Calculated properties

KZr2Se3S in Cmcm; r²SCAN+rVV10; formation energy per atom: -1.60 eV per atom
Al3SbTe2 in P3m1, (0001) surface; r²SCAN+rVV10; surface energy γ: 0.12 J/m^2
V13O16 in I-43m; r2SCAN; atomic volume: 10.2 Å³/atom
ordered HgTe0.25S0.75(120) surface in Pmn21; r²SCAN+rVV10 (remark: perhaps lowered by a distortion); surface energy γ: 0.27 J/m^2
Zr3ON in R-3, (10-11) surface; r2SCAN; surface energy γ: 1.88 J/m^2
L12 Pd3Au in Pm-3m; r2SCAN (remark: the magnetic order is undecided); magnetic moment per atom: 0.19 μB/atom
Co3Rh4Ge in I4/mmm, spin-unpolarized; r2SCAN; atomic volume: 12.4 Å³/atom
Zr2As2O9 in Cmcm; r2SCAN; optical dielectric constant calculated with r2SCAN: 3.60
LiCuCdSiSe2S2 in C2, Va(S); the study of a defect in HSE06 (with r²SCAN+rVV10's lattice and size correction); donor level below the CBM (HSE06): 2.35 eV; HSE06 acceptor ionisation energy of the defect, measured from the top of the valence band: 2.34 eV; distance of the deepest anion-vacancy transition level from the closest band edge in HSE06: 0.48 eV
Hf13Mo3N16 in R3m; r2SCAN; formation energy per atom: -1.61 eV per atom
Ho5Pt4 in Pnma, (100) surface; r2SCAN; electron work function: 3.08 eV
ZnAlNS in Pca21; r2SCAN; atomic volume: 14.3 Å³/atom
Ba2LaCu4 in R-3m; r²SCAN+rVV10; shear modulus: 9 GPa; elastic modulus (E): 24 GPa
ordered In0.5Al1.5O3 in R3; SCAN; magnetic moment per atom: 0.00 μB/atom
V4SiSb2(110) surface in I4/mcm, slab: large; RPBE; ΔE_H (RPBE): -0.72 eV; ΔE_S (RPBE): -2.56 eV; DFT-RPBE ΔΔE_ads(H − S): 1.84 eV
GaAl2Te3 in C2/m; r²SCAN+rVV10; atomic volume: 31.3 Å³/atom
anti-Ruddlesden–Popper Ca4As2O in I4/mmm; r2SCAN; formation energy per atom: -1.95 eV per atom
BeBi in Pmma; optB86b-vdW; mass per unit volume: 8.26 g cm⁻³; formation energy with respect to competing phases: 219 meV/atom; DOS at the Fermi level: 0.28 per eV per atom
Mg24Pt16Zn9 in R3m; r2SCAN; atomic volume: 17.0 Å³/atom
NaTlF4 in P63mc; r²SCAN+rVV10; mass per unit volume: 6.30 g cm⁻³; formation energy with respect to competing phases: 34 meV/atom; crystal binding energy relative to isolated atoms: 3.56 eV per atom
Tc3Si in Fm-3m; r2SCAN; magnetic moment per atom: 0.00 μB/atom
Nb2Mn2FeSi in Cmcm; r2SCAN; incompressibility: 189 GPa
ordered Sn0.1Si0.9(102) surface in P21; r2SCAN; surface energy γ: 1.20 J/m^2
KRh2HgPb5 in I4/mcm; r2SCAN; formation energy per atom: -0.15 eV per atom